r²SCAN predicts that silicon-site rhodium in 4H-SiC (lowest-energy structure taken separately for each charge) (remark: not checked against measurements) has a relaxation volume for q = -1, E_F at the VBM of 6.4 Å^3, a relaxation volume (charge state -1, electron reservoir at the CBM) of 6.0 Å^3, a sensitivity of the defect formation energy to biaxial tensile strain in the (001) plane, charge state -1, electron chemical potential at the VBM of -98 meV/%, a strain derivative of the defect formation energy for uniaxial stress along [100] (tensile strain positive), charge state -1, E_F at the VBM, minimum over defect orientations of -81 meV/% and an upper limit over orientations of the formation energy vs. tensile strain slope, uniaxial stress along [100], charge -1, Fermi energy at the valence band edge of -19 meV/%.